Computed values

Formula & Space group & Case & Functional & Remark & Result \\
\hline
NbAlMo6 & #123 & - & DFT (PBEsol) & - & mean density of states in a window of roughly ±0.2 eV centred on EF 0.848 states/eV per atom \\
SnCd3Se4 & #139 & biaxially strained by -3% in the (001) plane & SOGGA11 & - & mean density of states in a window of roughly ±0.2 eV centred on EF 0.164 states/eV per atom; E_strained − E_unstrained 25.05 meV atom⁻¹; mean in-plane stress σ∥ (positive = tensile) -5.634 GPa \\
Sb2Ga2Se3Te3 & #10 & [010]–[100] shear strain: +3.6% & HSE06+D3(BJ) & - & mean density of states in a window of roughly ±0.2 eV centred on EF 0.283 states/eV per atom \\
MnMo5 & Cmmm & - & r2SCAN meta-GGA & not the ground state & mean density of states in a window of roughly ±0.2 eV centred on EF 0.727 states/eV per atom; spin polarization P close to the Fermi level 44.75 %; modulus of rigidity (Hill average) 96.39 GPa; Hill-averaged Young's modulus 253.3 GPa; largest local spin magnetic moment μ_spin 3.309 μB; Voigt-Reuss-Hill Poisson ratio ν_VRH 0.314 \\
Pt5PbP & #123 & biaxially strained by +2.4% in the (110) plane, cell otherwise fixed & SG4 & - & mean density of states in a window of roughly ±0.2 eV centred on EF 0.372 states/eV per atom; E_strained − E_unstrained 25.58 meV atom⁻¹; mean in-plane stress σ∥ (positive = tensile) 9.931 GPa \\
LiYbAg2Sb2 & #164 & biaxially strained by -3% in the (0001) plane & r2SCAN+SOC & doubtful: the average over energy may be far from the value at the Fermi level itself, and can even change the other way & mean density of states in a window of roughly ±0.2 eV centred on EF 1.820 states/eV per atom \\
C15 TaV2 & Fd-3m & - & WC & - & mean density of states in a window of roughly ±0.2 eV centred on EF 1.566 states/eV per atom \\
BaMnAl6 & #123 & - & HSE06 hybrid DFT & doubtful: it relaxed to a cell whose proportions differ from the given one's by over 8% & mean density of states in a window of roughly ±0.2 eV centred on EF 0.377 states/eV per atom; spin polarization P close to the Fermi level -39.39 %; largest local spin magnetic moment μ_spin 4.161 μB \\
In3BAs4 & Imm2 & - & r2SCAN meta-GGA & - & mean density of states in a window of roughly ±0.2 eV centred on EF 0.089 states/eV per atom \\
Hf3Ta3Si4 & #38 & lattice fixed to that of Ti3Ta3Si4 & DFT (PBEsol) & - & mean density of states in a window of roughly ±0.2 eV centred on EF 0.287 states/eV per atom \\
Na2AgCl & #63 & - & GAM & - & mean density of states in a window of roughly ±0.2 eV centred on EF 0.169 states/eV per atom \\
Ta3MoC4 & #166 & - & DFT (PBEsol) & - & mean density of states in a window of roughly ±0.2 eV centred on EF 0.359 states/eV per atom; modulus of rigidity (Hill average) 218.3 GPa; Hill-averaged Young's modulus 541.4 GPa; single-crystal elastic constant C11 619.9 GPa; single-crystal elastic constant C12 189.0 GPa; single-crystal elastic constant C13 232.7 GPa \\
PdAuSn6 & #148 & - & HSE06 hybrid DFT & - & mean density of states in a window of roughly ±0.2 eV centred on EF 0.363 states/eV per atom \\
TiNi2Pt & P4/mmm & - & mBEEF & - & mean density of states in a window of roughly ±0.2 eV centred on EF 0.261 states/eV per atom; ⟨vF⟩ 2.793 10⁵ m/s \\
Nb3Si2 & P4/mbm & -1.6% biaxial strain in the (100) plane & MS1 & - & mean density of states in a window of roughly ±0.2 eV centred on EF 0.629 states/eV per atom \\
Ru3Ir2Si5 & C2/m & - & DFT-LDA & - & mean density of states in a window of roughly ±0.2 eV centred on EF 0.199 states/eV per atom \\
Pd2PtFe5 & #65 & - & r2SCAN meta-GGA & - & mean density of states in a window of roughly ±0.2 eV centred on EF 0.683 states/eV per atom; spin polarization P close to the Fermi level -63.57 %; largest local spin magnetic moment μ_spin 3.144 μB \\
Yb2NiPdSb2 & #115 & lattice fixed to that of Yb2PdPtSb2 & HSE06 hybrid DFT & - & mean density of states in a window of roughly ±0.2 eV centred on EF 0.437 states/eV per atom; spin polarization P close to the Fermi level 9.03 %; largest local spin magnetic moment μ_spin 0.935 μB \\
BaPdBN & #129 & - & r2SCAN meta-GGA & - & mean density of states in a window of roughly ±0.2 eV centred on EF 0.142 states/eV per atom \\
Cr7Pb & #139 & - & SOGGA & doubtful & mean density of states in a window of roughly ±0.2 eV centred on EF 0.462 states/eV per atom; spin polarization P close to the Fermi level -57.17 %; largest local spin magnetic moment μ_spin 1.926 μB \\
MoPt3Si5 & #156 & - & HSE06 hybrid DFT & - & mean density of states in a window of roughly ±0.2 eV centred on EF 0.350 states/eV per atom \\
Sr2Rh4NiBi3 & #115 & - & r2SCAN meta-GGA & - & mean density of states in a window of roughly ±0.2 eV centred on EF 0.637 states/eV per atom; spin polarization P close to the Fermi level -25.60 %; largest local spin magnetic moment μ_spin 0.781 μB \\
Nb5Te2 & I4/mmm & - & r2SCAN+rVV10 & - & mean density of states in a window of roughly ±0.2 eV centred on EF 0.798 states/eV per atom \\
A15 V3Sn & - & -3.6% uniaxial strain parallel to [111] & r2SCAN+SOC & - & mean density of states in a window of roughly ±0.2 eV centred on EF 1.272 states/eV per atom; E_strained − E_unstrained 3.089 meV atom⁻¹; uniaxial normal stress (compression negative) -2.419 GPa \\